We ran r2SCAN on a Ga atom (with a share of the trapped electrons; neighbours O at 1.90, 1.90, 1.92 and 2.25 Å; nearest metal Ga at 2.48 Å; 1.78 Å from the defect) at an O vacancy (charge 0; the missing O was bonded to 4 Ga; nearest metals Ga at 1.5 Å, Ga at 1.8 Å, Ga at 2.3 Å, Ga at 2.3 Å and Ga at 3.4 Å) in a-Ga2O3 (remark: such values missed their lab check; a learned potential made the glass) and found that its ⁷¹Ga quadrupole coupling C_Q (eQV_zz/h) is -20.2 MHz and its asymmetry parameter of the nuclear quadrupole interaction is 0.26.